First-principles data

| Compound | Symmetry | System | Functional | Remark | Result | observed |
|---|---|---|---|---|---|---|
| trigonal Al$_2$WO$_6$ | P-31m, trigonal | at 10 gigapascals | DFT (r2SCAN) | doubtful | lattice thermal conductivity across the c axis at 300 K 32.31 W/(m K); mean lattice thermal conductivity at 300 K with a single isotope of each element 34.72 W/(m K) | - |
| hexagonal zinc sulfide | - | - | DFT-PBEsol | doubtful: two programs disagree under PBEsol | lattice thermal conductivity across the c axis at 300 K 40.10 W/(m K) | ZnS (wurtzite, P63mc): thermal conductivity = 27 W/(m K) (in the basal plane) |
| trigonal Se | P3121 | +3% uniaxial strain along [0001] | r2SCAN+D3(BJ) | doubtful | lattice thermal conductivity across the c axis at 300 K 1.086 W/(m K) | unstrained Se (gray (trigonal), P3121): thermal conductivity = 1.31 W/(m K) (in the basal plane, 298 K) |
| rhombohedral ordered Ga$_{0.5}$Al$_{0.5}$N | R-3m, rhombohedral | - | DFT (r2SCAN) | doubtful: two programs disagree under PBEsol | lattice thermal conductivity across the c axis at 300 K 20.61 W/(m K) | - |
| rhombohedral ZnCN$_2$ (zinc cyanamide) | R-3m, rhombohedral | - | DFT (r2SCAN) | doubtful: two programs disagree under PBEsol | lattice thermal conductivity across the c axis at 300 K 4.259 W/(m K); lattice thermal conductivity along the c axis at 300 K 7.249 W/(m K) | - |
| Hg4S3Se | P3m1 | - | DFT-PBEsol | doubtful: two programs disagree under PBEsol | lattice thermal conductivity across the c axis at 300 K 0.979 W/(m K); lattice thermal conductivity along the c axis at 300 K 0.731 W/(m K) | - |
| tetragonal TiGeO$_4$ | I-4m2, tetragonal | ε$_{biax}$ = +1.2% in the (001) plane | DFT-PBEsol | doubtful | lattice thermal conductivity across the c axis at 300 K 21.40 W/(m K); mean lattice thermal conductivity at 300 K with a single isotope of each element 19.93 W/(m K) | - |
| tetragonal ordered Mg$_{0.25}$Hg$_{0.75}$Se | I-42m, tetragonal | - | DFT (r2SCAN) | doubtful | lattice thermal conductivity across the c axis at 300 K 0.546 W/(m K) | - |
| rhombohedral Pb$_3$MgSe$_4$ | R-3m, rhombohedral | - | DFT-PBEsol | doubtful | lattice thermal conductivity across the c axis at 300 K 0.980 W/(m K); lattice thermal conductivity along the c axis at 300 K 1.194 W/(m K) | - |
| Cd5MgSe3Te3 | P3m1 | - | DFT (r2SCAN) | doubtful | lattice thermal conductivity across the c axis at 300 K 4.263 W/(m K) | - |
| In2PAs | R-3m | - | DFT (r2SCAN) | doubtful: two programs disagree under PBEsol | lattice thermal conductivity across the c axis at 300 K 17.48 W/(m K) | - |
| ZnHg2SeTe2 | P3m1 | - | DFT (r2SCAN) | doubtful: two programs disagree under PBEsol | lattice thermal conductivity across the c axis at 300 K 1.135 W/(m K) | - |